gaseous Cu(EtCp)2 / ωB97M-V//PBE0-D3(BJ) / multiplicity (2S + 1) of the ground state 2
gaseous WF5 / ωB97M-V//PBE0-D3(BJ) / multiplicity (2S + 1) of the ground state 2
gaseous Pd(O2CH)⁻, rearranged, anion of: (formato)palladium / ωB97M-V//ωB97X-D3(BJ) / multiplicity of the most stable spin state 1
gaseous Co(tmeda)(HCOO)Cl, tmeda: tetramethylethylenediamine / ωB97M-V//ωB97X-D3(BJ) / lowest-energy spin multiplicity 4
gaseous MoI5 / ωB97M-V//PBE0-D3(BJ) / multiplicity (2S + 1) of the ground state 2
gaseous MnO(OH), name: hydroxooxomanganese / ωB97M-V//ωB97X-D3(BJ) (remark: spin-contaminated) / multiplicity of the most stable spin state 5
gaseous Bi(OMe)⁻, anion of: methoxobismuth / ωB97M-V//ωB97X-D3(BJ) / multiplicity of the most stable spin state 2
gaseous Rh(dmae)2⁺, cation of: bis(2-dimethylaminoethoxo)rhodium / ωB97M-V//ωB97X-D3(BJ) / multiplicity of the most stable spin state 1